Simulation summary

Au2CuAl (C2/m) | DFT (r2SCAN) | per-atom electron population of the occupied Au(5d) states: 9.7 | occupied Au 5d band centre relative to E_F: -5.44 eV | per-atom electron population of the occupied Cu(3d) states: 9.8 | occupied Cu 3d band centre relative to E_F: -2.88 eV | per-atom electron population of the occupied Al(3p) states: 2.6 | occupied Al 3p band centre relative to E_F: -4.56 eV
cubic La3SbI3 (I4132, no. 214) | r2SCAN+rVV10 | intraband plasma frequency: 1.53 eV | square root of the mean-square Fermi velocity: 2.25 ×10⁵ m/s | λ × ρ_0: 53.5 ×10⁻¹⁶ Ω m²
tetragonal Rb2Yb2SbAs (P4mm, no. 99) | r2SCAN+rVV10 | minimum Yb–As interatomic distance: 2.93 Å | minimum Yb–Sb interatomic distance: 3.11 Å | minimum Rb–Sb interatomic distance: 3.61 Å | minimum Rb–As interatomic distance: 3.67 Å
Mg4Ag5Sn (P4/mmm) | DFT (r2SCAN) | V_zz(Sn): -6.23 ×10²¹ V/m² | Sn-site field-gradient asymmetry parameter: 0.00